Mg2Sc2Au3Zn (P-4m2) / PET-OMat-S (machine-learned potential) / single-crystal elastic constant C44 50.33 GPa / Hill-averaged Poisson ratio 0.343 / longitudinal wave speed c_L in a polycrystal 3.828 km s⁻¹ / shear sound speed (polycrystalline) 1.870 km s⁻¹ / elastic-constant Debye temperature T_D 236.2 K
Mn₄CdMgTe₆ (P3m1, trigonal), on the lattice of MgCdZn4Te6 / PBEsol+DMFT / maximum PM-phase persistent d-shell moment 4.785 μB / largest equal-time local magnetic moment of any d shell 4.808 μB
Ca3Sn2PbTe6 (C2/m) / r2SCAN-L / effective mass of electrons 0.15 m_e
AuLiAs₂ (C2/m, monoclinic), on the lattice of LiAuP2 / HSE06 hybrid DFT / calculated direct band gap 1.070 eV
BiZrY (P4/nmm, tetragonal) / r2SCAN+rVV10 / average DOS within approximately ±0.2 eV of the Fermi level 0.801 states/eV per atom
Al₅RhRu₄ (P4/mmm, tetragonal) / r2SCAN-L / enthalpy of formation -0.77 eV/atom
gallium monoarsenide (P6₃/mmc, hexagonal) / r2SCAN meta-GGA (remark: doubtful) / avg. Fermi velocity v_F 7.697 10⁵ m/s
Cd₈S₂Te₅Se (P1, triclinic) / SevenNet-l3i5 (machine-learned potential) / bulk modulus B_0 38 GPa